DFT results

Within HSE12, a neutral Mn vacancy in ZrMnZn4 (F-43m) (24-atom cell) (remark: doubtful) is found to have a total spin magnetic moment of the cell of 4.072 μ_B.

Within mBEEF, iron on the ruthenium site in Y5Ru2O12 (C2/m, #12) (1 in 4) is found to have a total spin magnetic moment of the cell of 12 μ_B and a largest local magnetic moment (spin contribution) of 3.370 μ_B.

Within SCAN, carbon on the oxygen site (site 1 of 3) in B-vanadium pentoxide (10% C) is found to have a total spin magnetic moment of the cell of 2 μ_B and a largest local magnetic moment (spin contribution) of 0.670 μ_B.

Within r2SCAN+D3(BJ), Re substituting for Mo (next to 3 S and 3 Se) in MoSSe (P3m1) (1 in 12) (remark: doubtful) is found to have a total spin magnetic moment of the cell of 0.907 μ_B and a largest local magnetic moment (spin contribution) of 0.341 μ_B.

Within DFT-PBEsol, vanadium on the titanium site in TiCu2 (Fd-3m, #227) (1 in 8) (remark: doubtful) is found to have a total spin magnetic moment of the cell of 14.01 μ_B.

Within PBEsol+D3(BJ), bismuth on the tin site in tin disulfide (SnS2) (I-42d, #122) (1 in 10) is found to have a total spin magnetic moment of the cell of 1 μ_B and a largest local magnetic moment (spin contribution) of 0.116 μ_B.

A neutral Mn vacancy in a sheet of MnSnS4 (36-atom cell) was studied in N12-SX, where its total spin magnetic moment of the cell equals 11 μ_B and its largest local magnetic moment (spin contribution) equals 2.958 μ_B.

Within DFT-PBEsol, a neutral Cd vacancy (next to 1 S and 3 Se) in Cd5SSe4 (I-4) (30-atom cell) (remark: doubtful) is found to have a total spin magnetic moment of the cell of 0.309 μ_B and a largest local magnetic moment (spin contribution) of 0.032 μ_B.